crystal & case & method & result \\
\hline
[MoO3(C6H5O3)(H2O)]⁻ in aqueous solution & distorted octahedral, singlet, ligand bound by 1 carbonyl O and 1 phenolic O; ligand, in any protonation state: maltolate & B3LYP-D4/C-PCM with no outer waters & O-H bond length of the most positive H 0.970 Å; zero-point energy 355.2 kJ/mol; coordination number of Mo 6 \\
aqueous [Co(C2H8N2)2(H2O)2]³⁺ & octahedral, singlet, ligand bound by 4 amine N; ligand, in any protonation state: ethylenediamine & B3LYP-D4/C-PCM with no outer waters & O-H bond length of the most positive H 0.974 Å; zero-point energy 760.5 kJ/mol; coordination number of Co 6 \\